IrGaBaO6 in P312, no. 149, Mössbauer hyperfine parameters of 193Ir
functional: r2SCAN
Ir quadrupole splitting: -3.90 mm/s
Ir-site Vzz: -25.2 ×10²¹ V/m²
(Vxx − Vyy)/Vzz at the Ir site: 0.18

K2HoNpO6 in Fm-3m
functional: r2SCAN
remark: 4f levels left out
formation enthalpy with spin-orbit coupling: -2.929 eV atom⁻¹

Fe4Ti3Zr in P4/mmm, no. 123
functional: r2SCAN + spin-orbit coupling
orbital contribution to the Zr magnetic moment with spins oriented along the c axis: -0.018 μB
orbital contribution to the Fe magnetic moment with spins oriented along the c axis: 0.050 μB
orbital contribution to the Zr magnetic moment with spins oriented along the a axis: -0.017 μB
orbital contribution to the Fe magnetic moment with spins oriented along the a axis: 0.049 μB

Sb2Se3(101)/PbClF(001) heterojunction
functional: r2SCAN+rVV10 with HSE06 band edges
remark: this method missed its lab check
conduction band step from PbClF to Sb2Se3: -0.88 eV

Cu2Sr2S3 in C2/m, no. 12
functional: HSE06 + spin-orbit coupling
intrinsic Seebeck coefficient along the direction of highest electrical conductivity at 900 K: -64 μV K⁻¹
900 K undoped thermopower along the axis of third-highest σ: -109 μV K⁻¹

magnesium sulphide (MgS) in P63mc, no. 186, holes
functional: r2SCAN + spin-orbit coupling
thermopower S with 1e+18 carriers/cm³ at 300 K: 640 μV K⁻¹
thermopower S with 1e+19 carriers/cm³ at 300 K: 443 μV K⁻¹
thermopower S with 1e+20 carriers/cm³ at 300 K: 257 μV K⁻¹
thermopower S with 1e+21 carriers/cm³ at 300 K: 123 μV K⁻¹

PdKF6 in R-3m, no. 166
functional: HSE06
highest Pd on-site moment magnitude within atom-centered spheres: 0.49 μB

CuAl0.25B0.75Se2 in I-42d, no. 122, statistically disordered mixed crystal
functional: HSE06
calculated bandgap bowing coefficient b: -0.05 eV